Calculated properties

r²SCAN+D3(BJ)-ATM run on Sc2AlInN4 in Cm finished: volume per atom = 10.9 Å3/atom